DFT results

crystal & case & method & remark & E_B(B 1s) − E_B(B 1s, perfect crystal) [eV] \\
\hline
c-BN & Be incorporated on the B sublattice (BeB), charge -1, atom: B with 4 N at 1.52 to 1.58 Å, 2.5 Å from the defect & HSE06 ΔSCF on r2SCAN geometries & such values missed their lab check, which had only other elements & -0.78 \\